Ca2Ag2AlGa5 (Amm2) by PET-MAD-S 1.6 (machine-learned potential) → volume 20.3 Å³ per atom
dicopper tin trisulfide (Fdd2), (010) face, film 5.7 angstroms in thickness by r2SCAN+SOC → electron affinity 4.89 eV
Sn2PtS3Se3 (P3m1), Sb(Sn) (site 2 of 2), on 1 of 8 sublattice sites by r2SCAN+D3(BJ) → substitution energy 1.06 eV
PdAl2 (Fm-3m), (110) face, film 18.7 angstroms in thickness by PBEsol → work function 4.50 eV
Au (Fm-3m), Sc substituting for Au, 1 in 27 by r2SCAN → density of states within about 0.4 eV of the Fermi level 0.327 states/eV per atom
Fe3NiSi4 (R3), neutral Ni-on-Fe antisite, 32-atom cell by PBEsol → density of states within about 0.4 eV of the Fermi level 0.602 states/eV per atom, spin polarisation near the Fermi level -26.34 %, net spin moment of the cell 5.751 μB, largest spin moment on one atom 0.730 μB
FePt5 (P-62m) by r2SCAN+rVV10 → formation energy -0.14 eV per atom
Heusler Co2FeSi, Pb(Si), on 1 of 8 sublattice sites by optB88-vdW (remark: doubtful: it includes the strain energy of another functional's geometry) → substitution energy 3.15 eV
TaPd6Bi (P4/mmm), neutral Ta vacancy, 32-atom cell by optB88-vdW → density of states within about 0.4 eV of the Fermi level 0.451 states/eV per atom
Al6PAs5 (C2), (100) face, film 12.0 angstroms in thickness by TASK → electron affinity 3.89 eV
BaSrAl2 (Cmcm), (110) surface, 4.4 Å film by HSE06 (remark: doubtful: it includes the strain energy of another functional's geometry) → surface energy 0.60 J/m²
MgCu6Al (P-6m2) by PBEsol → density of states within about 0.4 eV of the Fermi level 0.301 states/eV per atom